DFT results

formula  method  min. optical phonon freq. at Γ (imag. as negative) [cm^-1]
hexagonal diamond Si  RPBE  106.6